First-principles data

reaction AuCl(C2H4)(g) + e⁻ → Au(C2H4)(g) + Cl⁻(g)
functional: ωB97M-V//ωB97X-D3(BJ)
remark: not checked against measurements
thermochemical threshold energy at 0 K: 0.93 eV

gas-phase dissociative electron attachment e⁻ + InCl(NEtMe) → In(NEtMe) + Cl⁻
functional: PBE0-D3(BJ)//ωB97X-D3(BJ)
remark: not checked against measurements
thermochemical threshold energy at 0 K: -1.00 eV

gas-phase NH⁺ production via e⁻ + HCNH → NH⁺ + CH + 2e⁻, parent molecule: iminomethyl radical
functional: CCSD(T)//ωB97X-D3(BJ)
remark: not checked against measurements; a ground state's spin is unsure; spin-contaminated
thermochemical threshold energy at 0 K: 20.38 eV

the gas-phase ion-pair formation e⁻ + Zr(allyl)Cl3 → Zr(allyl)Cl2⁺ + Cl⁻ + e⁻
functional: r2SCAN-D4//ωB97X-D3(BJ)
remark: not checked against measurements
thermochemical threshold energy at 0 K: 7.78 eV

gas-phase ion-pair formation e⁻ + TiMeF → TiF⁺ + CH3⁻ + e⁻
functional: PBE0-D3(BJ)//ωB97X-D3(BJ)
remark: not checked against measurements
thermochemical threshold energy at 0 K: 9.74 eV

gas-phase dissociative ionization e⁻ + ZrCp2Cl → ZrCp2⁺ + Cl + 2 e⁻
functional: PBE0-D3(BJ)//ωB97X-D3(BJ)
remark: not checked against measurements
thermochemical threshold energy at 0 K: 10.40 eV

gas-phase dissociative electron attachment e⁻ + SiH3(tBu) → SiH2(tBu)⁻ + H
functional: B2GP-PLYP-D3(BJ)//ωB97X-D3(BJ)
remark: not checked against measurements
thermochemical threshold energy at 0 K: 2.64 eV

the gas-phase dissociative electron attachment e⁻ + TiCl(NH2)2 → TiCl(NH2) + NH2⁻
functional: r2SCAN-D4//ωB97X-D3(BJ)
remark: not checked against measurements
thermochemical threshold energy at 0 K: 3.47 eV

gas-phase dissociative ionization e⁻ + SnH2(tBu) → SnH2⁺ (as loosely held pieces) + tBu + 2 e⁻
functional: PBE0-D3(BJ)//ωB97X-D3(BJ)
remark: not checked against measurements
thermochemical threshold energy at 0 K: 9.04 eV

SiH3O⁺ (rearranged structure) + SiH2⁻ ion-pair channel of electron collisions with SiH2(OSiH3) in the gas phase
functional: ωB97M-V//ωB97X-D3(BJ)
remark: not checked against measurements
thermochemical threshold energy at 0 K: 9.48 eV

gas-phase dissociative ionization e⁻ + Sn(vinyl)4 → Sn(vinyl)3⁺ + C2H3 + 2 e⁻
functional: ωB97M-V//ωB97X-D3(BJ)
remark: not checked against measurements
thermochemical threshold energy at 0 K: 9.45 eV

dissociative electron attachment to gas-phase W(PF3) giving PF3⁻ and W
functional: r2SCAN-D4//ωB97X-D3(BJ)
remark: not checked against measurements; includes a large, rough spin-orbit shift; a ground state's spin is unsure
thermochemical threshold energy at 0 K: 1.25 eV

the gas-phase dissociative ionization e⁻ + ZrCl(NH2) → ZrCl⁺ + NH2 + 2 e⁻
functional: B2GP-PLYP-D3(BJ)//ωB97X-D3(BJ)
remark: not checked against measurements; a ground state's spin is unsure
thermochemical threshold energy at 0 K: 11.00 eV

gas-phase dissociative ionization e⁻ + Hf(NMe2)4 → Hf(NMe2)3⁺ + NMe2 + 2 e⁻
functional: B2GP-PLYP-D3(BJ)//ωB97X-D3(BJ)
remark: not checked against measurements
thermochemical threshold energy at 0 K: 9.36 eV

gas-phase dissociative electron attachment e⁻ + InCl3(py) → InCl2(py)⁻ (as loosely held pieces) + Cl, py: pyridine
functional: PBE0-D3(BJ)//ωB97X-D3(BJ)
remark: not checked against measurements
thermochemical threshold energy at 0 K: 1.33 eV

the gas-phase ion-pair formation e⁻ + TeMe(CF3) → TeMe⁺ + CF3⁻ + e⁻
functional: PBE0-D3(BJ)//ωB97X-D3(BJ)
remark: not checked against measurements
thermochemical threshold energy at 0 K: 8.98 eV

gas-phase dissociative ionization e⁻ + HfCl4(PMe3) → HfCl3(PMe3)⁺ + Cl + 2 e⁻
functional: B2GP-PLYP-D3(BJ)//ωB97X-D3(BJ)
remark: not checked against measurements
thermochemical threshold energy at 0 K: 10.58 eV

H-loss channel forming GaHI⁻ in DEA to gaseous GaH2I
functional: CCSD(T)//ωB97X-D3(BJ)
remark: not checked against measurements
thermochemical threshold energy at 0 K: 1.06 eV

the gas-phase dissociative ionization e⁻ + P(NH2) → P⁺ + NH2 + 2 e⁻
functional: CCSD(T)//ωB97X-D3(BJ)
remark: not checked against measurements; a ground state's spin is unsure
thermochemical threshold energy at 0 K: 13.48 eV

the gas-phase dissociative ionization e⁻ + ZnEt(OSiH3) → Zn(OSiH3) + C2H5⁺ + 2 e⁻
functional: r2SCAN-D4//ωB97X-D3(BJ)
remark: not checked against measurements
thermochemical threshold energy at 0 K: 11.08 eV

gas-phase ion-pair formation e⁻ + AsH2(NEt2) → AsH2⁻ + NEt2⁺ (rearranged) + e⁻
functional: ωB97M-V//ωB97X-D3(BJ)
remark: not checked against measurements
thermochemical threshold energy at 0 K: 6.08 eV

gas-phase dissociative ionization e⁻ + AsEt3 → AsEt2 + C2H5⁺ + 2 e⁻
functional: ωB97M-V//ωB97X-D3(BJ)
remark: not checked against measurements
thermochemical threshold energy at 0 K: 10.62 eV

gas-phase dissociative electron attachment e⁻ + AlMe3(C2H4) → AlMe3⁻ + C2H4
functional: PBE0-D3(BJ)//ωB97X-D3(BJ)
remark: not checked against measurements
thermochemical threshold energy at 0 K: 0.33 eV

the gas-phase dissociative electron attachment e⁻ + AlMe2(OCH2CF3) → AlMe(OCH2CF3)⁻ + CH3
functional: ωB97M-V//ωB97X-D3(BJ)
remark: not checked against measurements
thermochemical threshold energy at 0 K: 2.14 eV